Calculated properties

Formula  System  Functional  Remark  Effective coordination number averaged over Ti sites  Average nearest-neighbor bond length of Ti [Å]  avg. Ti partial charge (Bader) [e]  Mean change in the vectors of bonds distant from the dopant sites [Å]
a free-standing (001) film of 6 cation layers cut from antipolar orthorhombic (Pbca) Hf0.5Zr0.5O2  indexed on a 10.0 × 5.2 × 5.1 Å cell, Hf and Zr in alternate planes, bare, doped with 1 Ti for Hf per 53 Å² cell, dopants in the outermost cation layer  r2SCAN+rVV10  not checked against measurements  4.3  1.889  2.23  0.00